* gaseous BiBr: PBE0-D3(BJ) (remark: spin-orbit coupling is treated only roughly) Bi-Br distance (centre to ligand) 2.574 Å, intrinsic atomic orbital charge on the central Bi 0.30 e, Bader charge on the central Bi 0.47 e